Calculated properties

Within TASK, the oxygen vacancy with an added nitrogen atom near the interface of monoclinic HfO₂(001) deposited on amorphous SiO₂ (located in the monoclinic-phase HfO₂, 1.5 Å off interface #1) (remark: one site in one model; the defect moves or rebonds away from this site; includes a wider rearrangement of the stack; the same calculation in HSE06 missed its lab check) is found to have an ε(+5/+3) − E_VBM (monoclinic HfO₂) of 0.09 eV and an ε(+3/+2) − E_VBM (monoclinic HfO₂) of 0.90 eV.